{"formula": "initially bare Si(100), with buckled dimers (p(2×2)), after adsorbing 6.8 HF per nm²", "case": "1.18 nm² cell", "xc": "rev-vdW-DF2//r2SCAN+rVV10", "remark": "a rebuilt layer, which a real surface needn't reach; r2SCAN+rVV10 missed its lab check on level shifts", "change in the vacuum level from the unmodified surface, with potentials aligned deep in the slab [eV]": 0.64}
{"formula": "bixbyite-type In₂O₃(111) with 5.1 HCl per nm² adsorbed on the clean surface", "case": "A = 1.78 nm² per surface cell", "xc": "r2SCAN+rVV10", "remark": "a rebuilt layer, which a real surface needn't reach", "change in the vacuum level from the unmodified surface, with potentials aligned deep in the slab [eV]": 0.55}